Simulation summary

Crystal, Space group, System, Functional, Calculated band gap [eV]
Ge2Si5C, P3m1, external pressure of 6 GPa, M11-L, 0.00